Calculated properties

tetragonal Tc2V3 [I4/mmm, tetragonal] | r2SCAN | formation energy per atom: -0.42 eV/atom
Zr5CN4 [C2/m] | r2SCAN | net magnetic moment μ: 0.00 μB/atom
tetragonal MgSe3Ta6 [I4/mmm, tetragonal] | r²SCAN+rVV10 | crystallographic density Dx: 11.58 g/cm^3 | ΔE vs. competing phases: 124 meV per atom | E_coh: 6.50 eV/atom | DOS at EF: 0.56 per eV per atom
pyrochlore Y2Ti2O7 [Fd-3m] | HSE06 | computed min. direct gap: 4.52 eV | computed band gap in the presence of spin-orbit coupling: 4.50 eV
monoclinic Ba2HLuO5Zr [Cm, monoclinic] | r²SCAN+U, at the ground state's structure | estimated EC − E_5d(Ce³⁺): 0.45 eV
monoclinic La2MgO6Pd [P2_1/c, monoclinic] | r2SCAN | crystallographic density Dx: 6.80 g/cm^3 | ΔE vs. competing phases: -72 meV per atom | E_coh: 5.77 eV/atom
SrEr3Ir7Si7 [P4/nmm] | r2SCAN | crystallographic density Dx: 11.23 g/cm^3 | DOS at EF: 0.335 per eV per atom
orthorhombic NiPtW [Pnma, orthorhombic] | r2SCAN | crystallographic density Dx: 17.63 g/cm^3 | ΔE vs. competing phases: 12 meV per atom | E_coh: 6.31 eV/atom | DOS at EF: 0.59 per eV per atom
cubic Ge4O4Pd [F-43m, cubic] | r²SCAN+rVV10 | shear modulus μ: 17 GPa | E: 45 GPa
tetragonal Au2Fe2Rh [I4/mmm, tetragonal] | r2SCAN | mean atomic volume: 15.0 Å3/atom
tetragonal Al5Mn4Pb [P4/nmm, tetragonal] | r2SCAN | shear modulus μ: 44 GPa | E: 107 GPa
tetragonal As4Fe3MnSr2 [P4_2/mcm, tetragonal] | r2SCAN | maximum local magnetic moment: 3.72 Bohr magnetons | volume magnetization μ0M: 0.00 T | modulus of the electron spin polarization P(EF): 0.00 % | energy change from FM to the most stable non-FM ordering: -204.5 meV per magnetic atom
orthorhombic Al2BMn [Cmcm, orthorhombic] | r2SCAN | formation energy per atom: -0.21 eV/atom
tetragonal FeGa2Mn [P4/mmm, tetragonal] | r2SCAN | maximum local magnetic moment: 3.35 Bohr magnetons | volume magnetization μ0M: 0.00 T | modulus of the electron spin polarization P(EF): 0.00 % | energy change from FM to the most stable non-FM ordering: -88 meV per magnetic atom
K3Y2Zr4Co4Bi5Se2 [R3m] | r²SCAN+rVV10, with faces that a learned potential relaxed and DFT didn't | E_form of a 5 nm particle from MLFF-relaxed slabs not re-relaxed in DFT: -0.602 eV/atom
orthorhombic CuNbSi [Cmcm, orthorhombic] | r2SCAN | mean atomic volume: 14.6 Å3/atom
cubic Ba4LiNi (111) surface [F-43m, cubic] | r2SCAN | surface energy per unit area: 0.32 J/m²
CuNi2Se6 [P21/c] | r2SCAN | crystallographic density Dx: 6.53 g/cm^3 | ΔE vs. competing phases: 6 meV per atom | E_coh: 3.41 eV/atom | DOS at EF: 0.40 per eV per atom
Sc3AlO6 [R3] | HSE06 | computed min. direct gap: 6.39 eV | crystallographic density Dx: 3.98 g/cm^3 | ΔE vs. competing phases: 72 meV per atom
rhombohedral BaBi2Mg2 [R-3m, rhombohedral] | HSE06+D3 | crystallographic density Dx: 6.19 g/cm^3 | ΔE vs. competing phases: 260 meV per atom [experiment: BaBi2Mg2 (Al2CaSi2 type, P-3m1): density 5.95 g/cm³ (X-ray density)]
monoclinic Be7HgTe8 [C2, monoclinic] | r2SCAN | mean atomic volume: 24.0 Å3/atom
Hf2TaW3 [R-3m], (02-21) surface | r2SCAN | surface energy per unit area: 3.03 J/m²
triclinic S13V7 [P-1, triclinic] | r²SCAN+rVV10 | crystallographic density Dx: 3.54 g/cm^3 | ΔE vs. competing phases: 37 meV per atom | E_coh: 4.80 eV/atom
orthorhombic Al4As4BeTe [Imm2, orthorhombic] | r2SCAN | mean atomic volume: 22.8 Å3/atom